Calculated properties

Within DFT (PBEsol), ScGaAlN3 in I4mm, tetragonal is found to have a hole effective mass (harmonic mean over directions) of 0.319 m_0, a Hill shear modulus of 156.8 GPa, a VRH-averaged elastic modulus E of 381.3 GPa, a stiffness matrix element C11 of 447.5 GPa and a stiffness matrix element C12 of 51.70 GPa.

Within PET-OMAD-S (machine-learned potential), ordered AlP0.5As0.5 in P21/m, monoclinic is found to have a Hill shear modulus of 33.29 GPa, a VRH-averaged elastic modulus E of 85.64 GPa, an isotropic Poisson ratio (VRH) of 0.286, a Vickers hardness (empirical model) of 5.027 GPa, a polycrystalline longitudinal sound velocity of 6.120 km s⁻¹ and a shear sound speed (polycrystalline) of 3.350 km s⁻¹.

Within PET-OMAD-S (machine-learned potential), ordered Ta3ZnAl0.5In1.5 in I4mm, tetragonal (remark: without LO-TO splitting) is found to have a highest optical phonon frequency at Γ of 268 cm^-1.

Within PET-OMAD-S (machine-learned potential), Na2CsNbO4 in I-42m is found to have an average volume per atom of 17.7 Å³ per atom.